| Formula | System | Theory | Remark | Result |
|---|---|---|---|---|
| GaN(0001) with 0.75 ML Cl (three per four top-layer Ga atoms) | recoil ejection of Ga from the surface, kick along the outward normal to the Ga atom, which has 3 Ga-N and 2 Ga-Cl bonds to the surface and lies 2.12 Å below the highest atom, 1.05 nm² cell at 0 K, one trajectory after a recoil of 7.093 eV, the departing fragment being the kicked atoms with any ligands that hung on them, less any that have broken away | r2SCAN molecular dynamics | may be off, as the trajectory didn't conserve energy well | Δz(t = 219.34 fs) of the outgoing fragment 3.50 Å; Δz(t = 373.72 fs) of the outgoing fragment 4.02 Å; Δz(t = 424.24 fs) of the outgoing fragment 4.52 Å; Δz(t = 488.8 fs) of the outgoing fragment 5.02 Å |
| F-modified Al(111) (21.8 F nm⁻² added to the bare surface) | recoil ejection of AlF from the surface, 12.74 eV outward recoil normal to the surface applied to all of AlF including shared ligands, one trajectory, 3 Al-Al, 5 Al-F, 1 F-Al bonds to the surface, Al 1.01 Å below the highest atom, A = 0.83 nm², T = 0 K, fragment tracked as kicked atoms plus retained ligands, lost pieces excluded | r2SCAN molecular dynamics | - | Δz(t = 85.7 fs) of the outgoing fragment 3.52 Å; Δz(t = 111.96 fs) of the outgoing fragment 4.02 Å; Δz(t = 137.9 fs) of the outgoing fragment 4.57 Å; Δz(t = 163.4 fs) of the outgoing fragment 5.01 Å; Δz(t = 187.22 fs) of the outgoing fragment 5.53 Å |
| a-HfO2 carrying 6.7 OH nm⁻², 1.7 nm⁻² of which were then replaced by Br | recoil ejection of HfBr from the surface, 16.45 eV recoil of HfBr as a whole along the outward surface normal, 5 Hf-O bonds to the surface, Hf 2.58 Å below the highest atom, 1.19 nm² cell, 0 K, single trajectory, departing fragment = kicked atoms plus any ligands still attached, minus any atoms that broke away | r2SCAN molecular dynamics | may be off, as the trajectory didn't conserve energy well; a learned potential made the glass | Δz(t = 14.8 fs) of the outgoing fragment 0.51 Å; Δz(t = 31.3 fs) of the outgoing fragment 1.02 Å; Δz(t = 50.8 fs) of the outgoing fragment 1.54 Å; Δz(t = 73.3 fs) of the outgoing fragment 2.01 Å; Δz(t = 101.78 fs) of the outgoing fragment 2.52 Å; Δz(t = 133.28 fs) of the outgoing fragment 3.01 Å |
| hydrogen-terminated silicon (110) surface (one H per topmost atom) after uptake of 1.6 HCl per square nanometer | recoil ejection of Cl from the surface, kick along the outward normal to the Cl atom, which has 1 Cl-Si bond to the surface and is outermost, 1.25 nm² cell at 0 K, one trajectory after a recoil of 4.276 eV, the departing fragment being the kicked atoms with any ligands that hung on them, less any that have broken away | r2SCAN molecular dynamics | - | Δz(t = 221.21 fs) of the outgoing fragment 3.50 Å |
| fluorinated (0001) surface of α-Al2O3 with 15.3 bridging F per nm² | recoil ejection of AlF from the surface, Al at z_top − 0.84 Å (z_top = highest atom), AlF kicked as one unit along the outward normal with its shared ligands, bonded to the surface via 3 Al-O, 2 Al-F and 1 F-Al, A = 1.37 nm², T = 0 K, 7.416 eV recoil, single trajectory, fragment = kicked atoms + ligands that went with them − any that came off | r2SCAN molecular dynamics | may be off, as the trajectory didn't conserve energy well | Δz(t = 9.66 fs) of the outgoing fragment 0.51 Å; Δz(t = 23.48 fs) of the outgoing fragment 1.07 Å; Δz(t = 39.44 fs) of the outgoing fragment 1.56 Å; Δz(t = 59.3 fs) of the outgoing fragment 2.07 Å; Δz(t = 77.01 fs) of the outgoing fragment 2.52 Å; Δz(t = 106.74 fs) of the outgoing fragment 3.01 Å |
| reconstructed OH-terminated amorphous InGaZnO4 surface after OH-to-F exchange at 3.4 nm⁻² | recoil ejection of InF from the surface, InF launched outward along the surface normal with 8.959 eV, all its atoms at one velocity, 4 In-O and 1 In-F surface bonds, In 1.99 Å below the highest atom, 1.16 nm² cell at 0 K, single run, the outgoing fragment being the kicked atoms with any ligands still hanging on, minus any that broke away | r2SCAN molecular dynamics | may be off, as the trajectory didn't conserve energy well; a learned potential made the glass | Δz(t = 14.8 fs) of the outgoing fragment 0.52 Å; Δz(t = 31.3 fs) of the outgoing fragment 1.04 Å; Δz(t = 47.8 fs) of the outgoing fragment 1.50 Å; Δz(t = 70.3 fs) of the outgoing fragment 2.03 Å; Δz(t = 95.8 fs) of the outgoing fragment 2.51 Å; Δz(t = 133.3 fs) of the outgoing fragment 3.01 Å |